- Ta5VAu2 (P-4m2): r2SCAN meta-GGA V/N 17.3 Å³/atom
- intermetallic TaNbMo6 (P4/mmm, No. 123), 2 + 2 superlattice: r2SCAN meta-GGA V/N 16.2 Å³/atom